{"compound": "SrIrZnGa2", "space_group": "P4/mmm", "system": "193Ir nuclear gamma resonance (NGR) spectrum", "method": "r²SCAN", "quadrupole splitting (Ir) [mm/s]": 0.13, "field gradient Vzz (Ir) [×10²¹ V/m²]": 0.83, "field gradient's asymmetry (Ir)": 0.00}
{"compound": "TaFe4B2", "space_group": "Cmmm", "method": "r2SCAN with spin–orbit coupling", "orbital moments (spins along a, B) [μB]": -0.003, "orbital moments (spins along c, Ta) [μB]": 0.002, "orbital moments (spins along c, B) [μB]": -0.003}
{"compound": "La8Au2C", "space_group": "C2/m", "system": "197Au nuclear gamma resonance (NGR) spectrum", "method": "r²SCAN", "quadrupole splitting (Au) [mm/s]": 2.41, "field gradient Vzz (Au) [×10²¹ V/m²]": 22.3, "field gradient's asymmetry (Au)": 0.36}
{"compound": "SrPdPtSn2", "space_group": "I-4m2", "method": "r²SCAN", "field gradient Vzz (Pt) [×10²¹ V/m²]": 2.14, "field gradient's asymmetry (Pt)": 0.00}